Computed values

Task: estimate the r²SCAN result for monoclinic bismuth orthoborate in P21/c.
Answer: ε∞ 4.20, ionic dielectric constant ε_ion 13.0, refractive index n 2.05, optical birefringence 0.099, reflectivity below the band gap 0.118 and electronic contribution to the polarizability 8.08 Å³ per formula unit

Task: estimate the HSE06 result for Nb2P4O15 in P21.
Answer: ε∞ 2.73, refractive index n 1.65, optical birefringence 0.035, reflectivity below the band gap 0.060 and electronic contribution to the polarizability 25.8 Å³ per formula unit

Task: estimate the r2SCAN and r2SCAN+rVV10 result for CrO2F2 in P21/c.
Answer: ε∞ 3.03, ionic dielectric constant ε_ion 2.25, refractive index n 1.74, optical birefringence 0.079, reflectivity below the band gap 0.073 and electronic contribution to the polarizability 5.89 Å³ per formula unit

Task: estimate the r2SCAN and HSE06 result for rhombohedral Sr3IrO6 in R-3.
Answer: ε∞ 4.14, ionic dielectric constant ε_ion 7.51, refractive index n 2.03, optical birefringence 0.073, reflectivity below the band gap 0.116 and electronic contribution to the polarizability 19.4 Å³ per formula unit

Task: estimate the r²SCAN result for orthorhombic Ca3BiO3Cl3 in Pnma.
Answer: ε∞ 3.42, ionic dielectric constant ε_ion 13.8, refractive index n 1.85, optical birefringence 0.036, reflectivity below the band gap 0.089 and electronic contribution to the polarizability 21.2 Å³ per formula unit

Q: What does r²SCAN give for PbSb2O6-type strontium metaantimonate?
A: The ε∞ is 3.24, the ionic dielectric constant ε_ion is 5.46, the refractive index n is 1.80, the optical birefringence is 0.168, the reflectivity below the band gap is 0.082 and the electronic contribution to the polarizability is 13.3 Å³ per formula unit.

Q: What does HSE06 give for CrVO4-type titanium(III) orthophosphate?
A: The ε∞ is 3.30, the refractive index n is 1.82, the optical birefringence is 0.095, the reflectivity below the band gap is 0.084 and the electronic contribution to the polarizability is 7.00 Å³ per formula unit.

Q: What does HSE06 give for chlorspodiosite (Ca2(PO4)Cl)?
A: The ε∞ is 2.78, the refractive index n is 1.67, the optical birefringence is 0.020, the reflectivity below the band gap is 0.063 and the electronic contribution to the polarizability is 10.3 Å³ per formula unit.
When Ca2(PO4)Cl (Pbcm) is measured, the refractive index is 1.663 (at 589 nm, middle principal value).

Task: estimate the r2SCAN and r2SCAN+rVV10 result for monoclinic AuBS2 in C2/c.
Answer: ε∞ 5.73, ionic dielectric constant ε_ion 0.50, refractive index n 2.39, optical birefringence 0.605, reflectivity below the band gap 0.169 and electronic contribution to the polarizability 12.1 Å³ per formula unit

Task: estimate the r²SCAN result for monoclinic PrCuS2 in P21/c.
Answer: ε∞ 8.58, ionic dielectric constant ε_ion 9.63, refractive index n 2.93, optical birefringence 0.147, reflectivity below the band gap 0.241 and electronic contribution to the polarizability 13.9 Å³ per formula unit

Task: estimate the HSE06 result for MgCdSeS in P3m1.
Answer: ε∞ 4.76, refractive index n 2.18, optical birefringence 0.006, reflectivity below the band gap 0.138 and electronic contribution to the polarizability 13.5 Å³ per formula unit

Task: estimate the HSE06 result for orthorhombic BaSn2S4 in Pnma.
Answer: ε∞ 5.26, refractive index n 2.29, optical birefringence 0.250, reflectivity below the band gap 0.154 and electronic contribution to the polarizability 30.8 Å³ per formula unit